DFT results

formula	symmetry	case	functional	remark	smallest-magnitude principal value of the ¹⁷O hyperfine tensor [MHz]	¹⁷O A-tensor eigenvalue of intermediate magnitude [MHz]	¹⁷O principal hyperfine coupling constant (largest in magnitude) [MHz]	core spin-polarisation contribution to A_iso(¹⁷O) [MHz]
m-hafnium oxide	-	Al_{Hf}–N_{O} pair, charge -1, spin 1/2, on the O site with 3 Hf at a mean 2.08 Å, about C1 symmetry, nucleus: O with 1 Al at 1.85 Å and 2 Hf at 2.02 to 2.12 Å, 2.73 Å from the atom with the most spin	HSE06 hybrid DFT	this charge is never the stable one	-3.71	-3.76	-12.2	2.01
low quartz (silica)	-	Al_{Si} center, charge +1, spin 1, about C2 symmetry, nucleus: O with 2 Si at 1.59 to 1.63 Å, 2.54 Å from the atom with the most spin, mean of 2 alike	HSE06 hybrid DFT	HSE06, which gave the structure, may spread the hole too far	1.21	1.33	-19.2	5.56
4H-silicon carbide	-	O_{C}–V_{Si} pair, 4H polytype, charge -1, spin 1/2, on the hexagonal site of C and the quasi-cubic site of Si, about C1 symmetry, nucleus: O with 3 Si at 1.83 Å, part of the defect, 3.52 Å from the atom with the most spin	HSE06 hybrid DFT	-	0.49	0.52	-1.08	0.25
ordered Hf0.5Zr0.5O2	Pc	F_{O} center, polar orthorhombic phase, Hf and Zr in alternate (001) planes, charge 0, spin 1/2, on the O site with 1 Hf and 2 Zr at a mean 2.11 Å, about C1 symmetry, nucleus: O with 2 Hf at 2.13 to 2.18 Å and 2 Zr at 2.14 to 2.18 Å, 2.18 Å from the atom with the most spin	HSE06 hybrid DFT	-	4.10	5.52	-14.7	3.63
IGZO (InGaZnO4)	P2/m	Ag_{Ga} center, Ga and Zn ordered in rows, charge -1, spin 1/2, about Cs symmetry, nucleus: O with 1 Ga at 1.82 Å, 2 Zn at 1.92 to 2.13 Å and 1 Ag at 2.22 Å, 2.22 Å from the atom with the most spin, mean of 2 alike	HSE06 hybrid DFT	-	-15.9	-16.1	-50.0	9.10
β-Ga2O3	C2/m	N on O's site next to a vacancy of O, charge 0, spin 1/2, on the O site with 3 Ga at a mean 1.91 Å and the O site with 4 Ga at a mean 2.01 Å, about Cs symmetry, nucleus: O with 3 Ga at 1.84 to 1.96 Å, 3.52 Å from the atom with the most spin, mean of 2 alike	HSE06 hybrid DFT	this charge is never the stable one	-10.4	-10.6	-15.8	1.03
α-Al2O3	R-3c	Sb on Al's site, charge -3, spin 1/2, about C1 symmetry, nucleus: O with 3 Al at 1.77 to 1.92 Å and 1 Sb at 2.12 Å, 2.12 Å from the atom with the most spin	HSE06 hybrid DFT	this charge is never the stable one	-15.2	-16.3	-35.9	4.37
disilicon dinitride oxide (Si2N2O)	Cmc2_1	B_{Si}–V_{N} pair, charge -1, spin 1/2, about C1 symmetry, nucleus: O with 1 B at 1.42 Å and 1 Si at 1.62 Å, 1.42 Å from the atom with the most spin	HSE06 hybrid DFT	this charge is never the stable one	-51.1	-51.5	-63.8	2.02
rutile TiO2	P42/mnm	Ga on Ti's site, charge 0, spin 1/2, about C1 symmetry, nucleus: O with 1 Ga at 2.04 Å and 2 Ti at 2.14 Å, with the most spin	HSE06 hybrid DFT	-	78.3	79.2	-315	113
bixbyite In2O3	Ia-3	Ti on In's site next to a vacancy of In, charge -1, spin 1/2, on the In site with 6 O at a mean 2.18 Å and the In site with 6 O at a mean 2.19 Å, about C1 symmetry, nucleus: O with 3 In at 2.20 to 2.27 Å, with the most spin	HSE06 hybrid DFT	this charge is never the stable one	76.3	77.0	-301	109